DFT results

formula, system, method, remark, result
otherwise hydrogen-terminated Si(001) 2x1 surface, "reaction H2S(g) → SH* + H* (dissociative adsorption) at the two atoms of one dimer (bare Si and bare Si), 2.36 nm² cell", HSE06-D3(BJ)//r2SCAN+rVV10, not checked against measurements, adsorption energy before reaction (negative if bound) -0.82 eV; reaction energy (from the separated reactants to the product) -2.76 eV
"bare α-quartz SiO2(0001), closed by siloxane bridges", "etch step (*O)4Si + H2O(g) → (*O)3Si(OH) + *OH (H2O breaking the Si-O back bond), 1.44 nm² cell", r2SCAN+rVV10, not checked against measurements, "adsorption energy before reaction (negative if bound) -0.20 eV; reaction energy (from the separated reactants to the product) 1.71 eV; reaction energy (from the separated reactants to the product, at the best site found) 1.51 eV"